When gaseous InMe(NHtBu) (name: (tert-butylamido)(methyl)indium) is calculated with binary-encounter-Bethe (BEB) theory on Hartree-Fock orbitals with an ωB97M-V threshold (remark: not checked against measurements), the total electron-impact ionization cross section at 50 eV is 19.0 Å², the total electron-impact ionization cross section at 70 eV is 20.1 Å², the total electron-impact ionization cross section at 100 eV is 19.7 Å², the total electron-impact ionization cross section at 200 eV is 15.7 Å², the total electron-impact ionization cross section at 500 eV is 9.37 Å² and the total electron-impact ionization cross section at 1000 eV is 5.73 Å².
We ran harmonic transition-state theory on r2SCAN+rVV10//rev-vdW-DF2 on the reaction Ti(N(CH3)2)* + H* → Ti* + HN(CH3)2* on N/Ti-terminated TiN(100) (remark: the same calculation in rev-vdW-DF2 missed its lab check on barriers; the saddle is only one stage's, and another may be higher; DFT didn't follow the whole path) and found that its log10 of the forward reaction rate per site in s⁻¹ at unit coverages and 200 °C is -4.5, its log10 of the forward reaction rate per site in s⁻¹ at unit coverages and 300 °C is -1.3, its log10 of the forward reaction rate per site in s⁻¹ at unit coverages and 400 °C is 1.0 and its log10 k_b (s⁻¹ per site, unit coverages) at 300 °C is 9.4.
We ran HSE06 ΔSCF on r2SCAN+rVV10 geometries on a C atom (bonded to 3 H and N; one of 2 alike) of intact adsorbed SiH3(NMe2) on amorphous InGaZnO4 with 6.9 OH groups/nm² (coverage = 0.86/nm2) (remark: not checked against measurements; one small patch, and a learned potential made the glass; the surface is metastable, as it has a lower form; partly dissociated, with a bond stretched by over 18%) and found that its core-level C 1s binding-energy shift (relative to C bonded to 3 H and N in gaseous SiH3(NMe2)) is -0.99 eV.
We ran RPBE//rev-vdW-DF2 on Ru–F bond scission of RuF* to Ru* + F* over the Al termination of RuAl(100) (remark: this method puts whole depositions too far uphill) and found that its reaction energy at infinite separation of the adsorbed species is -0.73 eV.
When an As atom (in AsH2; bonded to 2 H, and to Si and Ti of the surface) of reacted AsH3 (split into AsH2 (on Si and Ti) and H (on Si and Ti)) on bare C54-TiSi2(001) (coverage 0.64 per nm²) is calculated with r2SCAN+rVV10 (remark: the thin slab distorts; the surface is metastable, as it has a lower form; other products may be lower), the bonded As–H distance is 1.51 Å, the As–Si(surf) bond length is 2.43 Å, the As–Ti(surf) bond length is 2.66 Å and the height h above the top non-H atom of the adsorbate-free slab is 2.1 Å.
We ran BEEF-vdW on rescaled rev-vdW-DF2 geometries on a substitutional W impurity at a lattice site 0.7 Å beneath the (10-10) surface of Ru (remark: the same calculation in rev-vdW-DF2 missed its lab check on pure metals) and found that its W-for-Ru substitution energy vs. solid tungsten and ruthenium is -0.39 eV and its energy of segregation from the corresponding site 4.6 Å deep to this site (negative if favorable) is -0.14 eV.
When the reaction Sc* + CF3COOH(g) → Sc(CF3COO)* + H* (on O) at a top Sc atom (originally bonded to 5 O) on bare bixbyite Sc2O3(111) (1.67 nm² cell) is calculated with rev-vdW-DF2//r2SCAN+rVV10 (remark: not checked against measurements; a state may be metastable), the reaction energy for uptake of the ligand is -2.30 eV.
When the band of the antisymmetric C-H stretch of CH3 bonded to O (5 modes per cell) at the reacting site after the step N-H* + Hf(OMe)4 → N-Hf(OMe)3* + MeOH on (0001)-oriented β-Si3N4 with 6.0 NH2 and 6.0 NH surface species per nm² (computational cell 1.5 nm² in area) is calculated with rev-vdW-DF2 (remark: not checked against measurements; the product may have lower forms), the out-of-plane IR intensity per cell is 46 km/mol.
We ran PBE0-D3(BJ)//ωB97X-D3(BJ) on Fe(CO)2(PH3)⁻ formation through loss of neutral CO in DEA to gaseous Fe(CO)3(PH3) (remark: not checked against measurements; the double hybrid and the other functionals disagree; a ground state's spin is unsure) and found that its 0 K thermochemical threshold energy is 0.63 eV.
When an In atom (bonded to 5 O; 3.68 Å from the defect) at interstitial H (charge -1; as a hydroxyl; nearest metals Ga at 2.4 Å, Zn at 2.5 Å, In at 2.6 Å, Zn at 2.7 Å and Ga at 3.1 Å) in amorphous mixed oxide of indium, gallium and zinc in the atomic proportions 2:1:1 is calculated with HSE06 on r2SCAN geometries (remark: such values missed their lab check, which had only other elements; a learned potential made the glass; metals trap two of the electrons, and in HSE06 such forms are almost never as stable as charge +1; includes a lasting rearrangement of the glass), the ¹¹⁵In quadrupole coupling C_Q (eQV_zz/h) is -218 MHz.
We ran RPBE//rev-vdW-DF2 on N loss from adsorbed CH3N to give CH3* and N* on β-Mo2N(001) with Mo/N termination and found that its E_a from the adsorbed reactant is 1.10 eV.
When one HF molecule in non-crystalline sp² BN (most stable location in one simulation box, center-to-nearest-atom distance in undisturbed glass: 2.67 Å, shortest contact: H···N 1.68 Å) is calculated with r2SCAN+rVV10 (remark: not checked against measurements; the glass is a bond-switching model; for the intact gas, which may also react with the glass), the solution energy (relative to the free gas, negative if bound) is -0.62 eV and the zero-point energy correction to the solution energy is 0.07 eV.
We ran HSE06 ΔSCF on r2SCAN+rVV10 geometries on a C atom (bonded to H and 2 C; C-C 1.35 to 1.46 Å; the lower in binding energy of 2 such) of gaseous 1-methylcyclopentadiene (MeCpH) (isolated molecule) and found that its C 1s binding energy (referenced to the vacuum level, calibrated to one measured line) is 289.96 eV and its C 1s CLS relative to C coordinated to 4 H in an isolated CH4 molecule is -0.88 eV.
We ran r2SCAN meta-GGA on an ordered alloy formed by replacing 1 out of every 16 Si atoms with Se in silicon (Fd-3m) (Si15Se (F-43m), uncharged cell, pure shear stress on (111) along [11-2], other stresses zero) and found that its Si–Si distance for the most elongated Si–Si neighbor pair under 17.5% shear strain is 2.375 Å, its Si–Si distance for the most elongated Si–Si neighbor pair under 21% shear strain is 2.386 Å, its Si–Si distance for the most elongated Si–Si neighbor pair under 24.5% shear strain is 2.397 Å, its Si–Si distance for the most elongated Si–Si neighbor pair under 28% shear strain is 2.407 Å, its Si–Si distance for the most elongated Si–Si neighbor pair under 31.5% shear strain is 2.415 Å and its Si–Si distance for the most elongated Si–Si neighbor pair under 35% shear strain is 2.425 Å.
When Mg3In (R-3m) (r2SCAN structure) is calculated with r2SCAN + Boltzmann transport with a constant mean free path (remark: not checked against measurements), the transverse orbital magnetoresistance Δρ/ρ at Bλ = 100 T nm (averaged over three axes) is 7.2 %, the transverse orbital magnetoresistance Δρ/ρ at Bλ = 1000 T nm (averaged over three axes) is 110 %, the ordinary (orbital) longitudinal magnetoresistance averaged over three axes at a field–mean-free-path product of 100 T nm is 4.1 % and the ordinary (orbital) longitudinal magnetoresistance averaged over three axes at a field–mean-free-path product of 1000 T nm is 48 %.
When cubic TiRe (Pm-3m) is calculated with r2SCAN + SOC + Boltzmann transport (remark: the same calculation in r2SCAN missed its lab check), the phonon-limited electron mean free path at 295 K, calculated as ρλ divided by the phonon-limited resistivity is 9.69 nm and the λ_e (current-weighted, T = 295 K) is 10.5 nm.
When the etch reaction Mo(s) + 2 HCOOH(g) → Mo(HCOO)2(g) + H2(g) of solid Mo (Im-3m) is calculated with RPBE//r2SCAN+rVV10 (remark: only r2SCAN+rVV10 has a lab check's verdict), the energy change of the overall reaction per etched atom is 2.28 eV.
When an O atom (bonded to 3 Zn; 3.41 Å from the defect) at an O vacancy (charge 0; the missing O was bonded to 2 Ga and 2 Zn; nearest metals Ga at 1.4 Å, Ga at 1.6 Å, Zn at 2.1 Å, Zn at 2.5 Å and Zn at 3.3 Å) in amorphous mixed oxide of indium, gallium and zinc in the atomic proportions 1:3:6 is calculated with r2SCAN meta-GGA (remark: not checked against measurements; a learned potential made the glass; with the core hole its sign may differ), the initial-state chemical shift of the O 1s binding energy from its mean in the defect-free film is -0.66 eV and the O 1s binding energy shift in the initial-state approximation, relative to the same atom without the defect is 0.03 eV.
When the etch step HCl(g) → Cl (on 1 Cu) + H (on 1 O) (HCl splitting its H-Cl bond, starting over Cu and O) on bare Cu2O(111) (1.24 nm² cell) is calculated with r2SCAN+rVV10 (remark: the surface is metastable, as it has a lower form), the vacuum-aligned HOMO level of the starting slab is -5.20 eV, the E_LUMO (slab, before reaction, vs. vacuum) is -4.31 eV and the change in outward dipole moment per cell from the initial surface to the adsorbed products is -0.06 e Å.
We ran ωB97X-D3(BJ) on the transition state for the gas-phase addition reaction MoO2Br2 + HCHO → Mo(HCOO)(OH)Br2 (reaction path with spin multiplicity 3, step 2 of 2) and found that its imaginary-mode wavenumber (magnitude) is 2140 cm-1, its molybdenum–carbon interatomic distance for the additional bond joining the reactants is 2.82 Å, its MBO of the extra Mo–C bond between the two reactants is 0.12, its net Hirshfeld charge on the first reactant moiety is -0.10 e and its excess of spin-up over spin-down electrons on the first reactant's atoms is 1.27.
When rutile-phase TiO2 containing 4 Al in place of Ti and 2 vacant O sites per 8 formula units (lowest-energy config. found, stress σ = 0, s.g. P1) is calculated with DFT-LDA (remark: not checked against measurements; the rutile cell is probably only metastable), the theoretical bandgap is 2.4 eV.
We ran LAK on r2SCAN geometries on an O atom (bonded to 1 In, 1 Ga and 1 Zn; 2.95 Å from the defect) at interstitial H (charge -1; as a hydroxyl; nearest metals Ga at 2.4 Å, In at 2.7 Å, In at 2.8 Å, Zn at 3.0 Å and In at 3.0 Å) in amorphous mixed oxide of indium, gallium and zinc in the atomic proportions 1:1:2 (remark: such values missed their lab check; a learned potential made the glass; it may ionize in a larger cell; metals trap two of the electrons, and in HSE06 such forms are almost never as stable as charge +1; includes a lasting rearrangement of the glass) and found that its electric quadrupole coupling constant C_Q of the O-17 nucleus is 4.69 MHz.
When the ruthenium–platinum neutral-atom pair in isolation (lowest unrestricted SCF solution located) is calculated with scalar-relativistic r2SCAN, the ⟨S^2⟩ at 1.5 Å separation is 2.01, the ⟨S^2⟩ at 1.6 Å separation is 2.01, the ⟨S^2⟩ at 1.8 Å separation is 6.02, the ⟨S^2⟩ at 2 Å separation is 6.03 and the ⟨S^2⟩ at 2.2 Å separation is 6.03.
We ran binary-encounter-Bethe (BEB) theory on Hartree-Fock orbitals with an ωB97M-V threshold on gaseous HfBr(NMe2)3 (name: bromotris(dimethylamido)hafnium) (remark: not checked against measurements; Hartree-Fock's electronic state may differ from DFT's) and found that its total electron-impact ionization cross section at 10 eV is 1.06 Å², its total electron-impact ionization cross section at 12 eV is 2.52 Å², its total electron-impact ionization cross section at 15 eV is 5.69 Å², its total electron-impact ionization cross section at 20 eV is 12.4 Å², its total electron-impact ionization cross section at 30 eV is 22.1 Å² and its total electron-impact ionization cross section at 50 eV is 30.1 Å².
When an O atom (neighbours Ga at 1.84 Å (which has 4 O), In at 2.10 Å (6 O), In at 2.17 Å (6 O); 2.51 Å from the defect) at an O vacancy (charge 0; the missing O was bonded to 1 In and 2 Ga; nearest metals Ga at 1.5 Å, In at 1.9 Å, Ga at 2.4 Å, Ga at 2.7 Å and Ga at 3.5 Å) in amorphous ternary oxide containing indium and gallium in a mole ratio of 3 to 1 (broadening = 1 eV, energy calibrated to expt. ZnO peak) is calculated with LAK with a full core hole on r2SCAN geometries (remark: such values missed their lab check; a learned potential made the glass), the O K-edge XANES peak energy (peak 5 of 5) is 546.9 eV.
When the reaction C6H6N* + H2O → aniline + OH* at a full inhibitor layer of aniline (bound by aniline + OH* → C6H6N* + H2O; 4.5 per nm²) on amorphous Al2O3 with 7.2 OH/nm² (at a gas pressure of 10 Pa, in a 1.11 nm² simulation cell) is calculated with transition-state theory on ωB97M-V//r2SCAN+rVV10 (remark: r2SCAN+rVV10 missed its lab check on layers' densities and losses; a higher saddle may lie on the way; one patch of a glass that a learned potential made; the loss may only thin the layer; the slab has a lower form), the base-10 logarithm of the per-site net rate in s⁻¹ at 150 °C, assuming no competing reactions is -4.9, the base-10 logarithm of the per-site net rate in s⁻¹ at 250 °C, assuming no competing reactions is -3.8, the base-10 logarithm of the per-site net rate in s⁻¹ at 350 °C, assuming no competing reactions is -3.1 and the base-10 logarithm of the per-site net rate in s⁻¹ at 450 °C, assuming no competing reactions is -2.5.
When a C atom (bonded to 2 H, O and C; one of 4 alike) of intact adsorbed Si(OEt)4 on bare (110) face of NiAl (coverage = 1.08/nm2) is calculated with r2SCAN ΔSCF on r2SCAN+rVV10 geometries (remark: its lab check passed, but had no case like this; partly dissociated, with a bond stretched by over 18%; the hole is probably overscreened in this small cell), the Fermi-referenced C 1s XPS binding energy calibrated to a single measured peak is 286.79 eV.
We ran ωB97M-V//PBE0-D3(BJ) on the gas-phase reaction CrO2Cl2 → CrO2Cl + Cl and found that its bond-breaking enthalpy at 298 K is 266.9 kJ/mol, its Δ_rG (298 K, 1 bar) is 222 kJ/mol, its Δ_rG (500 K, 1 bar) is 193 kJ/mol and its Δ_rG (700 K, 1 bar) is 164 kJ/mol.
When Sc3As2 (Pnma) (r2SCAN structure, axes b < a < c) is calculated with HSE06 hybrid DFT, the ballistic conductance per unit area across the (001) plane is 0.159 ×10¹⁵ S/m², the ballistic conductance per unit area across the (100) plane is 0.123 ×10¹⁵ S/m², the ballistic conductance per unit area across the (010) plane is 0.351 ×10¹⁵ S/m², the ballistic conductance per unit area across the (110) plane is 0.314 ×10¹⁵ S/m², the ballistic conductance per unit area across the (101) plane is 0.137 ×10¹⁵ S/m² and the ballistic conductance per unit area across the (011) plane is 0.343 ×10¹⁵ S/m².
When hafnium-site titanium in baddeleyite-type hafnium oxide (charge -1, spin 1/2, about C1 symmetry, nucleus: Ti with 7 O at 2.03 to 2.32 Å, part of the defect and with the most spin) is calculated with PBEsol on HSE06 geometries, the spin density integrated over the atom's Voronoi cell is 0.823 electrons.
When gaseous MoCpH(CO)⁺ (cation of: carbonyl(cyclopentadienyl)hydridomolybdenum) is calculated with ωB97M-V//ωB97X-D3(BJ), the spin multiplicity of the lowest electronic state is 2.
When H2O2-mediated Si–Si oxidation in water at the SiHF-Si edge unit of a Si(100) cluster model (ten-atom Si cage, dangling bonds saturated with hydrogen) (3 additional explicit water molecules, 1 M etchant, stepwise oxidation) is calculated with PBE0-D3(BJ)/SMD//B3LYP-D4 (remark: this method missed its lab check), the Gibbs free energy barrier at 25 °C (largest rise from the reactants or any preceding minimum) is 78.4 kJ/mol and the log10 of the Eyring rate constant per bond (s⁻¹) at 25 °C and 1 M etchant is -0.9.